DFT results

Calculations on a neutral B interstitial defect in BaP₂Ru₂ in I4/mmm, #139 (relative to the pure elements, supercell of 25 atoms) with PET-OMat-S (machine-learned potential) yield a formation energy of 1.39 eV.
With DFT (PBE), we obtain for a neutral O vacancy (site 4 of 4) in GeSi3O8 in C2 (24-atom cell, from the pure elements) a formation energy of 5.02 eV.
Calculations on a neutral native Sn interstitial in L12 Pd₃Sn (palladium-rich, 32 atoms/cell) with PET-OMAD-S (machine-learned potential) yield a formation energy of 6.58 eV.
With DFT-LDA, we obtain for the neutral As vacancy (site 1 of 3) in As₃Ga₂In₂P in Pmm2, #25 (relative to the pure elements, supercell of 32 atoms) (remark: doubtful: it includes the strain energy of another functional's geometry) a formation energy of 2.93 eV.
With DFT (PBEsol), we obtain for the neutral Te vacancy in GaLi₃SrTe₄ in P4̄3m, #215 (relative to the pure elements, supercell of 36 atoms) (remark: doubtful: it includes the strain energy of another functional's geometry) a formation energy of 1.57 eV.
Calculations on the neutral O vacancy (site 1 of 2) in Al₃GaO₆ in R3, #146 (relative to the pure elements, supercell of 40 atoms) with SevenNet-l3i5 (machine-learned potential) yield a formation energy of 5.84 eV.
With r2SCAN+D4, we obtain for a neutral O interstitial defect in sodium magnesium trifluoride in Pnma, #62 (relative to the pure elements, supercell of 40 atoms) a formation energy of 3.25 eV.
With DFT-LDA, we obtain for the neutral Pb vacancy in O₂PbSn in I4̄m2, #119 (relative to the pure elements, supercell of 32 atoms) (remark: doubtful: it includes the strain energy of another functional's geometry) a formation energy of 2.54 eV.